First-principles data

Formula; Space group; Theory; Volume [Å³/atom]
SrPt₂In₂ intermetallic; I4/mmm; r²SCAN; 23